Simulation summary

When CsGaS3 (space group P21/c) is calculated with r²SCAN+rVV10, the volumetric mass density is 3.51 g/cm³, the energy relative to the most stable decomposition products is 13 meV/atom and the cohesive energy is 3.62 eV per atom.
We ran r2SCAN on LaZrSbO6 (space group P6322) and found that its formation energy per atom is -2.91 eV per atom.